First-principles data

Formula  System  Theory  Remark  Result
amorphous InGaZnO4  O atom (neighbours Ga at 1.84 Å (which has 4 O), Ga at 1.87 Å (3 O), Zn at 1.94 Å (5 O); 3.18 Å from the defect) at an O vacancy holding one H (charge 0; as H on metal; the missing O was bonded to 1 Ga and 3 Zn; nearest metals Zn at 1.7 Å, Zn at 1.9 Å, Ga at 2.1 Å, Zn at 2.2 Å and In at 3.4 Å)  DFT (r2SCAN)  a learned potential made the glass; it may ionize in a larger cell; this form is never the stable one in HSE06  net s spin on the atom (in its PAW sphere) 0.005 electrons; net p spin on the atom (in its PAW sphere) 0.060 electrons
amorphous mixed oxide of indium, gallium and zinc in the atomic proportions 1:1:2  In atom (neighbours O at 2.07, 2.12, 2.17, 2.20, 2.45 and 2.48 Å; nearest metal Ga at 3.09 Å; 4.79 Å from the defect) at an O vacancy holding one H (charge 0; as H on metal; the missing O was bonded to 2 In and 2 Zn; nearest metals In at 2.0 Å, Zn at 2.1 Å, In at 2.2 Å, Zn at 2.2 Å and Zn at 3.5 Å)  DFT (r2SCAN)  a learned potential made the glass; this form is never the stable one in HSE06  net s spin on the atom (in its PAW sphere) 0.002 electrons; net p spin on the atom (in its PAW sphere) 0.001 electrons; net d spin on the atom (in its PAW sphere) 0.000 electrons